DFT results

a free-standing (011) film of 4 cation layers cut from polar orthorhombic (Pca21) Hf0.5Zr0.5O2, polar axis c, Hf and Zr in alternate planes, with 1 × (OH⁻ added on the positive face and H⁺ added on the negative face) per 37 Å² cell
functional: HSE06 on r²SCAN+rVV10 geometries
remark: this method missed its lab check; sensitive to the arrangement of H; the k-mesh can miss a band edge
ionisation energy (from the bulk band edge, polarization's positive face): 8.09 eV
ionisation energy (from the bulk band edge, polarization's negative face): 6.82 eV